Calculated properties

At the r²SCAN level, InN (Pnma) shows a density of 6.68 g/cm³, an energy above competing phases of 42 meV/atom and a cohesive energy of 3.64 eV/atom. When InN (P63mc) is measured, the cohesive energy is 3.86 eV per atom (heats of formation). When InN (wurtzite, P63mc) is measured, the density is 6.88 g/cm³ (300 K).
According to r²SCAN, CsPt9CuSiAs2 (Amm2) has a density of 13.79 g/cm³, an energy above competing phases of 37 meV/atom, a cohesive energy of 5.12 eV/atom and a states at Fermi level of 0.67 per eV per atom.
According to r²SCAN, MoO3 (Pmc2_1) has a density of 4.37 g/cm³ and a cohesive energy of 5.59 eV/atom. Experimentally, MoO3 (molybdite, Pnma) has a density of 4.72 g/cm³. Experimentally, MoO3 (rhombic, Pnma) has a cohesive energy of 5.5367 eV per atom (0 K).
At the r2SCAN+rVV10 level, Rb12Th6Se19 (Cm) shows a density of 5.09 g/cm³, an energy above competing phases of 37 meV/atom and a cohesive energy of 4.43 eV/atom.
According to r²SCAN, rock-salt MgPo has a density of 6.71 g/cm³, an energy above competing phases of 72 meV/atom and a cohesive energy of 2.64 eV/atom. Experimentally, MgPo (NiAs type, P63/mmc) has a density of 6.7 g/cm³ (calculated from lattice parameters).
At the r²SCAN level, CrSi2-type WAl2 shows a density of 8.66 g/cm³, an energy above competing phases of 162 meV/atom, a cohesive energy of 5.07 eV/atom and a states at Fermi level of 0.73 per eV per atom.
According to r²SCAN, Y3TaInAlSi4 (Pm) has a density of 5.92 g/cm³, a cohesive energy of 5.05 eV/atom and a states at Fermi level of 0.304 per eV per atom.
At the r²SCAN level, Al2S3 (Imm2) shows a density of 2.27 g/cm³ and a cohesive energy of 4.45 eV/atom. Experimentally, Al2S3 (P61) has a cohesive energy of 4.59 eV per atom (heats of formation). Experimentally, Al2S3 (wurtzite, P63mc) has a density of 2.55 g/cm³.
At the r²SCAN level, zinc-blende BeS (F-43m) shows a density of 2.35 g/cm³, an energy above competing phases of -1225 meV/atom and a cohesive energy of 4.59 eV/atom. Experiment gives it a density of 2.36 g/cm³ (ZnS type) and a cohesive energy of 824 kJ/mol (heats of formation).
At the r2SCAN+rVV10 level, ordered Mg0.25Zn0.75Sb (Pc) shows a density of 5.87 g/cm³, an energy above competing phases of 24 meV/atom and a cohesive energy of 2.38 eV/atom.
At the r²SCAN level, CsK2Fe8Te8 (Immm) shows a density of 5.07 g/cm³, an energy above competing phases of 38 meV/atom, a cohesive energy of 3.46 eV/atom and a states at Fermi level of 0.33 per eV per atom.
At the r²SCAN level, BaY2ReIrH12 (R3m) shows a density of 6.03 g/cm³, an energy above competing phases of 124 meV/atom and a cohesive energy of 3.60 eV/atom.
At the r²SCAN level, NaLiSi2 (C2/c) shows a density of 1.62 g/cm³ and a cohesive energy of 3.07 eV/atom.
At the r2SCAN+rVV10 level, matlockite-type BaHCl shows a density of 4.20 g/cm³, an energy above competing phases of -45 meV/atom and a cohesive energy of 3.86 eV/atom. In the lab, it shows a density of 4.08 g/cm³ (PbClF type, 298 K).
At the r2SCAN+U level, MnFe2GeO6 (R3) shows a density of 5.49 g/cm³.
At the r²SCAN level, Pb4TiGe3O12 (R3m) shows a density of 6.34 g/cm³, an energy above competing phases of 494 meV/atom and a cohesive energy of 4.46 eV/atom.
According to r²SCAN, TmOs2Si2 (I4/mmm) has a density of 12.28 g/cm³, an energy above competing phases of -103 meV/atom and a states at Fermi level of 0.54 per eV per atom.
According to HSE, K3Li4Lu7SnO16 (R3m) has a density of 6.56 g/cm³ and an energy above competing phases of 67 meV/atom.
According to r²SCAN, Hf3Zr2C2 (Cm) has a density of 10.15 g/cm³, an energy above competing phases of 20 meV/atom, a cohesive energy of 7.21 eV/atom and a states at Fermi level of 0.42 per eV per atom.
According to r2SCAN+rVV10, Sr2AuSb (Fm-3m) has a density of 6.82 g/cm³, an energy above competing phases of 16 meV/atom and a cohesive energy of 3.68 eV/atom.
According to r²SCAN, Ca3Co4Ge4 (I-43m) has a density of 5.58 g/cm³, an energy above competing phases of 19 meV/atom, a cohesive energy of 4.13 eV/atom and a states at Fermi level of 0.52 per eV per atom.
At the r2SCAN+U level, KAlV3O8 (Cm) shows a density of 4.09 g/cm³ and an energy above competing phases of 24 meV/atom.
According to r²SCAN, LuGaO3 (R-3c) has a density of 7.45 g/cm³ and a cohesive energy of 5.97 eV/atom. Experiment gives LuGaO3 (phase not stated) a density of 8.8 g/cm³.
According to r²SCAN, YMgO2F (R3m) has a density of 4.21 g/cm³, an energy above competing phases of 132 meV/atom and a cohesive energy of 6.06 eV/atom.